crystal, symmetry, system, functional, remark, result
fourth intermediate in the aqueous cleavage of the Hf-N bond of Hf(NH2)3-NHHf(NH2)3 (a cluster model of a nitrogen-rich nitride of Hf) by H3PO4, -, "3 further explicit waters, etchant at 1 mol/L, a path on which the metal first binds the new group; at this point: with the bond whole and a new group other than water on the metal", ωB97M-V/SMD//B3LYP-D4, -, Hf-N Wiberg bond order (bond to the leaving group) 0.41; charge of the central Hf in Knizia's intrinsic atomic orbital scheme 1.58 e; IAO-derived partial atomic charge on the N being displaced -0.95 e
CF₂ on a Si(100)-(2×1) slab whose dimer atoms each carry one F, -, "non-dissociative adsorption, θ = 0.85 nm⁻²", HSE06-D3//r²SCAN+rVV10, "not checked against measurements; at best metastable, as a reacted form is lower in r2SCAN+rVV10", adsorbate binding energy Eb (more negative = stronger binding) -0.28 eV
amorphous InGaZnO₄ with a low mass density of 4.75 g cm⁻³, -, "O atom (bonded to 2 In and 1 Ga; 3.94 Å from the defect) at an O vacancy holding one H (charge +1; as H on metal; the missing O was bonded to 3 In; nearest metals In at 2.2 Å, In at 2.2 Å, In at 3.0 Å, Zn at 3.2 Å and In at 3.7 Å)", LAK on r²SCAN geometries, such values missed their lab check; a learned potential made the glass, ¹⁷O C_Q 3.88 MHz
CH₃CH(CH₃)CH(CH₃)CH₃* → CH₃CH(CH₃)C(CH₃)CH₃* + H* on Ru(101̄1), -, -, harmonic transition-state theory on RPBE//rev-vdW-DF2, -, "log10 of the reverse rate constant in s⁻¹ at 300 °C, per site at unit coverages 7.9; reactive sticking coefficient at 300 °C (log10) -15.5"
"H adsorbed on clean Al(111), coverage 1.2 nm⁻²", -, "reaction 1/2 H2(g) → H(surface), cell area 0.83 nm²", RPBE//r²SCAN+rVV10, r2SCAN+rVV10 missed its lab check, "avg. reaction energy, zero to current coverage 0.36 eV"
Al₂O₃-covered 4H-SiC(0001), -, O atom (bonded to 1 C at 1.46 Å and 2 Al at 1.88 to 1.90 Å; 0.4 Å into the amorphous Al2O3 from the interface at the C face (000-1) of 4H-SiC) in a stack, r²SCAN ΔSCF on HSE06 geometries, atoms' shifts narrowly missed their lab check; one small model of the interface, O 1s chemical shift from the average binding energy in the bulk-like region of the amorphous Al₂O₃ 0.10 eV
SrHg3, P63/mmc, r2SCAN structure, r²SCAN, -, "specific Sharvin conductance, (0001) plane 0.595 ×10¹⁵ S/m²; specific Sharvin conductance, (101̄0) plane 0.486 ×10¹⁵ S/m²; specific Sharvin conductance, (112̄0) plane 0.500 ×10¹⁵ S/m²; specific Sharvin conductance, (101̄1) plane 0.560 ×10¹⁵ S/m²"
fragmentation of surface-bound Mo(HI)N into surface-bound MoN and HI on the (001) face of beta-Mo₂N terminated by molybdenum and nitrogen, -, -, r²SCAN+rVV10//rev-vdW-DF2, the same calculation in rev-vdW-DF2 missed its lab check, reaction barrier measured from the adsorbed reactant 0.42 eV
the gas-phase dissociative ionization e⁻ + SiCl2Br2 → SiCl2Br + Br⁺ + 2 e⁻, -, -, B2GP-PLYP-D3(BJ)//ωB97X-D3(BJ), not checked against measurements, thermochemical threshold Eth(0 K) 15.48 eV
4H-SiC, P63mc, "H on C's site, on the 2a site with 4 Si neighbours at a mean 1.89 Å", DD-RSH-CAM, -, emission FWHM at 300 K for hole capture in charge state 0 0.45 eV
gas-phase dissociative electron attachment e⁻ + n-C4H10 → CH3CHCH2CH3 + H⁻, -, parent molecule: butane, CCSD(T)//ωB97X-D3(BJ), not checked against measurements, thermochemical threshold Eth(0 K) 3.45 eV
non-crystalline In–Ga–Zn oxide with [In]:[Ga]:[Zn] = 2:1:1, -, "Ga atom (bonded to 5 O; 3.73 Å from the defect) at interstitial H (charge -1; as H on metal; nearest metals Zn at 1.6 Å, In at 2.0 Å, In at 2.4 Å, Zn at 2.8 Å and Ga at 3.7 Å)", HSE06 on r²SCAN geometries, such values missed their lab check; a learned potential made the glass; usually not the lowest form at this charge; includes a lasting rearrangement of the glass, C_Q (e²qQ/h) of ⁷¹Ga 11.1 MHz
reactant complex of the gas-phase reaction Si(CH3)2(N(CH3)2)2 + C6H5OH → Si(CH3)2(OC6H5)(N(CH3)2) + HN(CH3)2, -, "singlet; second reactant: a molecular model of a phenolic hydroxyl; surface modeled: an oxidised carbon mask, or a resist", PBE0-D3(BJ)//ωB97X-D3(BJ), not checked against measurements, relative enthalpy ΔH at 298 K (isolated reactants taken as zero) -40.7 kJ mol⁻¹
gas-phase dissociation SnCl3(OMe)⁻ → SnCl2(OMe) + Cl⁻, -, -, ωB97M-V//ωB97X-D3(BJ), not checked against measurements, ΔE of dissociation at 0 K 2.24 eV
"Hf₀.₅Zr₀.₅O₂ doped with 12.5% V (cation-site basis) in the polar orthorhombic Pca2_1 phase, with 3.12% cation vacancies (cation-site basis) as charge compensation", -, "cell relaxed to zero stress, single Zr₁₄Hf₁₃V₄O₆₄ SQS, all units switched together through Pbcm, oxygen penetrating the cation planes", r²SCAN+rVV10, this method missed its lab check; real films switch at far lower fields, "intrinsic coercive field from max. dE/dP along the path, forward switching 15.3 MV/cm; ideal coercive field from the steepest point of the switching energy profile, backward 27.7 MV/cm"
bare Mo(110) surface, -, "pinacolborane adsorbed, supercell area of 1.12 nm²", transition-state theory on optB88-vdW//r²SCAN+rVV10, not checked against measurements, kB T² d ln k_des/dT for molecular desorption at 250 °C 1.79 eV; log10 of the rate coefficient for molecular desorption in s⁻¹ at 150 °C -3.8; log10 of the rate coefficient for molecular desorption in s⁻¹ at 250 °C 0.3; log10 of the rate coefficient for molecular desorption in s⁻¹ at 350 °C 3.1; log10 of the rate coefficient for molecular desorption in s⁻¹ at 450 °C 5.0
bare (0001) face of beta-Si₃N₄, -, "surface N atom (bonded to H and 2 Si; 0.3 Å below the adsorbate-free surface's top heavy atom) beside reacted MeOH (split into CH3O (on Si) and H (on N)), adsorbate coverage of 0.67 per nm²", r²SCAN+rVV10, "the surface is metastable, as it has a lower form; other products may be lower", N-H bond distance 1.01 angstrom; N-Si bond distance 1.71 angstrom
gaseous ZrCl(OMe)2⁻, -, "singlet, anion of: chlorodimethoxozirconium", ωB97X-D3(BJ), -, stockholder (Hirshfeld) charge on Zr 0.06 e; stockholder (Hirshfeld) charge on Cl -0.38 e; charge on each OCH3 ligand (Hirshfeld) -0.34 e
methyl-functionalized amorphous SiO₂ (model of SiOCH) with 2.8 Si-CH₃/nm² and 1.4 OH/nm², -, "reaction [CH2O3S]H* + RuO4 → [CH2O3S]ORuO2(OH)* at a full inhibitor layer of methanesulfonic acid (bound by MeSO3H + OH* → CH3SO3* + H2O; 0.7 per nm²), supercell area of 1.45 nm²", rev-vdW-DF2//r²SCAN+rVV10, not checked against measurements; one patch of a glass that a learned potential made; the slab may have a lower form, E(adsorbed products) − E(separated reactants) -0.57 eV
rutile tin dioxide, -, "iron replacing tin, charge +1, spin 3/2, about D2h symmetry, nucleus: Sn with 6 O at 2.04 to 2.12 Å, 3.17 Å from the atom with the most spin, mean of 2 alike", PBEsol on HSE06 geometries, the ground state is unsure; the isotropic part lacks core polarization, a_iso(¹¹⁹Sn) -76.0 MHz; axial hyperfine parameter b(¹¹⁹Sn) in A∥ = a + 2b -4.80 MHz
isolated system of one neutral rubidium atom and one neutral tin atom, -, "classical trajectories on the repulsive branch of the lowest potential curve found, at the stated c.m. energy", scalar-relativistic ωB97M-V, not checked against measurements, transport cross section at 100 eV 5.37 Å²; transport cross section at 300 eV 3.27 Å²; transport cross section at 1000 eV 1.81 Å²; transport cross section at 3000 eV 0.949 Å²
MoOI* dissociation to MoO* + I* over the hexagonal MoSi₂(101̄1) surface with Si termination, -, -, harmonic transition-state theory on RPBE//rev-vdW-DF2, the surface itself rearranges, "log10 of the reverse rate constant in s⁻¹ at 300 °C, per site at unit coverages 8.8"
PF₃* → PF₂* + F* on Rh(111), -, -, harmonic transition-state theory on r²SCAN+rVV10//rev-vdW-DF2, the same calculation in rev-vdW-DF2 missed its lab check on barriers; the slab's lower magnetic state isn't used, "log10 kf(200 °C) in s⁻¹ 2.0; log10 kf(300 °C) in s⁻¹ 3.9; log10 kf(400 °C) in s⁻¹ 5.3; log10 of the reverse rate constant in s⁻¹ at 300 °C, per site at unit coverages 6.2; reactive sticking coefficient at 300 °C (log10) 0.0"
the asymmetric 27.8° grain boundary (2 -8 7)/(-10 4 1) (Σ13) in CsCl-type NiAl, -, -, PBEsol, not checked against measurements, specific grain boundary energy 1.26 J/m²